First-principles data

| Formula | Space group | System | Functional | Result |
|---|---|---|---|---|
| příbramite (CuSbSe2) | Pnma | (015) surface | r2SCAN+rVV10 | surface energy 0.40 J m-2 |
| rhombohedral Pt4Cu3 | R3, No. 146 | - | r2SCAN+rVV10 | shear modulus μ 67 GPa; elastic modulus (E) 183 GPa |